DFT results

Calculations on SiHMe3 adsorbed on bare Si(100), with buckled dimers (p(2×2)) (intact molecule, surface coverage 0.85 nm^-2) with r2SCAN+rVV10 yield a shortest bond from adsorbate H to surface Si of 1.69 Å, a largest change in Si-H bond length on adsorption of 0.088 Å and a largest change in Si-C bond length on adsorption of -0.020 Å.
Calculations on a shorted capacitor of tetragonal (P4mm) BaTiO3 (001) between Rh-ended RhAl(001) electrodes (16 cation planes thick, ending in TiO2 below and BaO above, CsCl-type RhAl strained to fit the film, abrupt single-domain model, polarized toward the top interface) with PBEsol on r2SCAN+rVV10 geometries (remark: not checked against measurements; the electrode is strained by up to 5.7%; a band edge may be pinned at the Fermi level) yield an out-of-plane electric field in the film (negative if it opposes the polarization) of 0.6 MV/cm.
Calculations on hexafluorobutadiene adsorbed on hydroxylated anatase TiO2(001), with 4.7 terminal OH per nm² (coverage 0.78 per nm², intact) with rev-vdW-DF2//r2SCAN+rVV10 (remark: not checked against measurements; the real surface's reconstruction is left out) yield an adsorption energy (negative if bound) of -0.43 eV.
With r2SCAN+rVV10, we obtain for (1-ethyl-1,4-cyclohexadiene)(ethylbenzene)ruthenium adsorbed on a full inhibitor layer of (dimethylamino)trimethylsilane (bound by SiMe3(NMe2) + H* → SiC3H9* + C2H7N; 2.8 per nm²), less one molecule per cell, on amorphous SiO2 with 4.1 OH/nm² (1.45 nm² periodic slab model) (remark: not checked against measurements; one patch of a glass that a learned potential made; the slab has a lower form) a molecular adsorption energy (negative if bound) of -0.86 eV.
With rev-vdW-DF2, we obtain for the reaction MoO2(C2H5)Cl* + H* → MoO2Cl* + C2H6* on Mo(110) (remark: this method missed its lab check; further bonds break past the saddle) an activation barrier from the separately adsorbed reactants of 1.20 eV.
With optB88-vdW//rev-vdW-DF2, we obtain for the reaction of adsorbed cyclo[C(CHCH2)CCHCHCH] with adsorbed O to adsorbed cyclo[C(CHCH2)CCCHCH] and OH on Ru(10-15) (remark: not checked against measurements) a reaction energy (each species adsorbed separately) of 0.37 eV.
With GGA-PBEsol, we obtain for Nd-substituted Pbca HfO2 (antipolar orthorhombic), Nd/(all cations) = 12.5%, compensating O vacancy site fraction = 3.12% (fully relaxed, single Hf28Nd4O62 SQS) (remark: not checked against measurements; the polar phase is strongly distorted) an energy relative to the polar Pca21 phase of -1.5 meV per formula unit.
With non-spin-polarized r2SCAN+rVV10//rev-vdW-DF2, we obtain for isomerization of the cyclic adsorbate cyclo[C(CHC)CHCHCHCH]* to ring-opened CHCHCHCHCCHC* on Rh(111) (remark: the same calculation in rev-vdW-DF2 missed its lab check; these minima needn't be the lowest) a forward barrier from the local minimum just before the transition state of 1.163 eV and a reverse barrier from the local minimum just after the transition state of 0.954 eV.
Calculations on interstitial O in a-InGaZnO4 cooled at a rate of 3 K ps⁻¹ (peroxide site, bond lengths at q = 0: O(1)–Ga 2.02 Å, O(1)–In 2.22 Å, O(2)–In 2.16 and 2.24 Å) with HISS (remark: a learned potential made the glass; not checked against measurements, and a related check on crystals missed; a single hole may be bound too weakly; one site in one model) yield an effective correlation energy U of -0.41 eV.
With r2SCAN ΔSCF on r2SCAN+rVV10 geometries, we obtain for a surface Cu atom (bonded to 9 Cu, and to O of the adsorbate; level with the adsorbate-free surface's top heavy atom; one of 3 alike) beside intact adsorbed OH on bare Cu(111) (coverage 1.14 per nm²) a core-level Cu 2p3/2 binding energy (from the Fermi level, calibrated to one measured line) of 932.38 eV, a core-level Cu 2p3/2 binding-energy shift (relative to the substrate's own line) of -0.42 eV, an initial-state part of the Cu 2p3/2 shift (relative to the substrate's own line) of -0.42 eV and a final-state (screening) part of the Cu 2p3/2 shift (relative to the substrate's own line) of 0.00 eV.
With HSE06 on r2SCAN geometries, we obtain for an O atom (bonded to 2 In and 2 Zn at 1.98 to 2.26 Å) in amorphous multicomponent oxide with In, Ga and Zn cations in a mole ratio of 3:1:2 (sample 7, generated by quenching, no defect introduced) (remark: such values missed their lab check; a learned potential made the glass) a quadrupole coupling C_Q of ¹⁷O of 2.36 MHz.
Calculations on the gas-phase reaction Nb(CH3O)5 → Nb(CH3O)4 + CH3O with a collision-limit estimate on ωB97M-V//PBE0-D3(BJ) with Lindemann falloff (remark: not checked against measurements) yield a log10 of an upper bound on the rate constant in s⁻¹ (300 °C, in 100 Pa of N2) of -14.0.
Calculations on the gas-phase dissociative ionization e⁻ + [InH3]2 → InH3⁺ (as loosely held pieces) + InH3 + 2 e⁻ with B2GP-PLYP-D3(BJ)//ωB97X-D3(BJ) (remark: not checked against measurements) yield a thermochemical threshold energy at 0 K of 10.50 eV.
With PBEsol on r2SCAN geometries, we obtain for one impact of a neutral 25 eV Ar atom on bare (100) face of Si0.5Ge0.5 reconstructed into a p(2×2) pattern of tilted dimers (incident along the normal, aimed at a point 0.1 Å from the highest atom, which is Ge, on a line that passes 0.09 Å from Ge at the top and 1.84 Å from Ge 1.7 Å below the top, slab at 0 K) (remark: not checked against measurements; a longer run might end differently; one trajectory, not a mean) a lasting energy change (of the relaxed slab and whatever left it, at rest, over the untouched slab and the free projectile) of 2.55 eV.
Calculations on bare Ge(111), with adatoms and rest atoms (2×2) with r2SCAN ΔSCF on r2SCAN+rVV10 geometries (remark: the real surface's full reconstruction is left out; a 3p hole stands in for the 3d one) yield a core-level Ge 3d5/2 binding energy (interior line, about 4 Å deep, from the vacuum level, calibrated to one measured line) of 33.83 eV.
Calculations on the (V(O)–V(O)) defect complex in baddeleyite-type hafnium(IV) oxide (charge -3, spin 1/2, on the O site with 4 Hf at a mean 2.20 Å and the O site with 4 Hf at a mean 2.20 Å, about Ci symmetry, nucleus: O with 3 Hf at 2.03 to 2.15 Å, 3.58 Å from the atom with the most spin, mean of 2 alike) with r2SCAN on HSE06 geometries (remark: in a test radical the isotropic part was over 25% off the all-electron value) yield an isotropic ¹⁷O hyperfine coupling a of -3.68 MHz and an axial ¹⁷O hyperfine coupling b (A∥ = a + 2b) of -0.69 MHz.
Calculations on the reaction N-H* + Hf(MeCp)2Me(OMe) → N-Hf(MeCp)2Me* + MeOH (Hf(MeCp)2Me(OMe) = methoxo(methyl)bis(methylcyclopentadienyl)hafnium) at a full inhibitor layer of acetylacetone (enol) (bound by Hacac + NH2* → C5H7O2* + NH3; 3.4 per nm²) on amorphous Si3N4, surface groups: 4.3 NH2/nm² + 4.3 NH/nm² (10 Pa gas pressure, 1.16 nm² cell) with transition-state theory on HSE06-D3(BJ)//r2SCAN+rVV10 (remark: not checked against measurements; from a constrained structure, not a true saddle; its edge-sharing tetrahedra may be unusually reactive; one patch of a glass that a learned potential made; the slab has a lower form; with estimated vibrations) yield a log10 of the rate constant of the reaction from the adsorbed state in s⁻¹ (250 °C) of -73.7.
Calculations on an O atom (bonded to 2 In and 1 Ga; to 2 In, 1 Ga and 1 Zn without the defect; 2.94 Å from the defect) at an O vacancy (charge 0; the missing O was bonded to 3 In; nearest metals In at 1.7 Å, In at 1.8 Å, In at 2.2 Å, In at 3.2 Å and Ga at 3.6 Å) in amorphous In-Ga-Zn oxide (In:Ga:Zn = 3:1:1) with HSE06 on r2SCAN geometries (remark: such values missed their lab check; a learned potential made the glass; the sign means little, as η is near 1) yield a quadrupole coupling C_Q of ¹⁷O of 3.89 MHz.
With HSE06 on r2SCAN geometries, we obtain for an O atom (neighbours Ga at 1.84 Å (which has 4 O), Ga at 1.96 Å (5 O), Ga at 2.04 Å (4 O); 2.48 Å from the defect) at an O vacancy (charge 0; the missing O was bonded to 3 Ga; nearest metals Ga at 1.4 Å, Ga at 1.6 Å, Ga at 2.1 Å, Ga at 3.0 Å and Ga at 3.4 Å) in a-Ga2O3 (remark: such values missed their lab check; a learned potential made the glass) a quadrupole coupling C_Q of ¹⁷O of 6.26 MHz and a field-gradient asymmetry η of 0.83.
Calculations on atomic F adsorbed on Si-terminated C54-TiSi2(111) with detailed balance with unit sticking on optB88-vdW//rev-vdW-DF2 (remark: the same calculation in rev-vdW-DF2 missed its lab check on binding energies) yield a log10 of the desorption rate constant in s⁻¹ (200 °C) of -38.5, a log10 of the desorption rate constant in s⁻¹ (300 °C) of -29.3 and a log10 of the desorption rate constant in s⁻¹ (400 °C) of -22.8.
Calculations on an isolated pair of neutral Sc and Ta atoms (lowest electronic state found, relative to the separate atoms) with scalar-relativistic r2SCAN (remark: not checked against measurements; lacks spin-orbit coupling, which matters here) yield an interaction energy (1 Å apart) of 133.0 eV, an interaction energy (1.1 Å apart) of 83.09 eV, an interaction energy (1.2 Å apart) of 52.14 eV, an interaction energy (1.3 Å apart) of 31.85 eV, an interaction energy (1.4 Å apart) of 18.65 eV and an interaction energy (1.5 Å apart) of 10.24 eV.
With PBEsol + Boltzmann transport with electron-phonon scattering, we obtain for cubic RhZn in Pm-3m (remark: the same calculation in r2SCAN missed its lab check on Hall coefficients for a constant mean free path) an ordinary weak-field Hall coefficient at 295 K (negative if electron-like) of 1.64 ×10⁻¹⁰ m³/C and a phonon-limited Hall mobility at 295 K of 33 cm²/(V s).
Calculations on cyclo[CH2CHCHCHCHCH] adsorbed on Al-terminated Al3Ti(110) with RPBE//rev-vdW-DF2 (remark: the same calculation in rev-vdW-DF2 missed its lab check) yield a formation energy (against CH4(g) and H2(g)) of 7.66 eV.
Calculations on the gas-phase dissociation InH2(NMe3) → InH(NMe3) + H with CCSD(T)//ωB97X-D3(BJ) (remark: not checked against measurements) yield a bond dissociation energy at 0 K of 1.65 eV.